Computed values

The (110) facet of Y3PdZn2 (P4/mmm) (9.9 Å thick film) was studied in PBEsol, where its specific surface energy equals 1.20 J/m^2.